At the hybrid DFT (HSE06) level, a 2D form of Pt₂SSe₃ (remark: doubtful) shows an ionization potential of 6.41 eV.
According to DFT (PBEsol), the (110) surface plane of Ba₂Se₈Ti₃ in #12 (6.6 Å thick film) has an ionization potential of 4.61 eV.
According to DFT (r2SCAN), the (010) surface of Pb5HgTe6 in C2/m (13.5 Å film) has an ionization potential of 4.75 eV.
At the DFT (r2SCAN) level, the (112̄0) surface plane of CGe₃Si₂ in #156 (7.3 Å thick film) shows an ionization potential of 4.74 eV.
According to DFT (PBEsol), the (100) surface of ferruccite (NaBF4) in Cmcm (6.8 Å film) has an ionization potential of 9.38 eV.
At the DFT-LDA level, the (112̄0) surface plane of Cd₂CsNaSb₂ in #164 (9.7 Å thick film) shows an ionization potential of 3.69 eV.
At the DFT (r2SCAN) level, the (100) surface of BaMnAs2O8 in C2/m (8.1 Å film) (remark: not the ground state) shows an ionization potential of 6.95 eV.
According to hybrid DFT (HSE06), the (11-20) surface of CaBi2O6 in P-31m (8.3 Å film) has an ionization potential of 8.27 eV.
At the rSCAN level, a 2D form of I₂PdTe shows an ionization potential of 6.01 eV.
According to DFT (r2SCAN), the (110) surface of BeZnS2 in I-42d (5.4 Å film) has an ionization potential of 6.63 eV.
At the DFT (r2SCAN) level, the (110) surface plane of Ag₂BiSbSe₄ in #74 (8.6 Å thick film) shows an ionization potential of 4.55 eV.
According to hybrid DFT (HSE06), a film, in (110) orientation, of AsRhTi (film thickness ~8 Å, plane indexed on the ordered lattice, P replacing the outermost As atoms) has an ionization potential of 4.17 eV.
According to HSE06+D3(BJ), a 2D form of S₃TeW₂ in #8 (layer count 1) (remark: doubtful) has an ionization potential of 6.23 eV.
At the SCAN+rVV10 level, the (010) surface plane of GaN₅Sc₄ in #71 (8.9 Å thick film) shows an ionization potential of 4.03 eV.
According to PBEsol+D3(BJ), the (100) surface plane of NaRbSe in #129 (9.6 Å thick film) has an ionization potential of 3.62 eV.
According to DFT (PBEsol), a (110) film of Tl5BiTe4 (about 9 Å thick (on the ordered crystal's own axes), with Ag for the outermost Tl) has an ionization potential of 4.77 eV.
At the DFT (PBEsol) level, the (001) surface plane of nickel(II) metavanadate in #15 (8.0 Å thick film) shows an ionization potential of 7.22 eV.
According to r2SCAN+D3(BJ), the (100) surface of Cd3Zn2S5 in Imm2 (7.9 Å film) has an ionization potential of 6.25 eV.
According to HISS, the (010) surface plane of AlInSe₂ in #9 (4.3 Å thick film) has an ionization potential of 5.64 eV.
At the DFT (r2SCAN) level, the (010) surface plane of BiCa₂O₆Sc in #14 (5.8 Å thick film) shows an ionization potential of 5.98 eV.
At the DFT (PBEsol) level, the (010) surface plane of Pb₄Se₄SnTe in #8 (4.3 Å thick film) shows an ionization potential of 4.66 eV.
According to DFT (r2SCAN), the (100) surface plane of CdHg₄SeTe₄ in #44 (9.1 Å thick film) has an ionization potential of 5.25 eV.
According to hybrid DFT (HSE06), the (110) surface of PbSnSTe in P21/m (11.0 Å film) has an ionization potential of 4.70 eV.
According to hybrid DFT (HSE06), the (010) surface plane of CCoLa in #14 (6.2 Å thick film) has an ionization potential of 2.54 eV.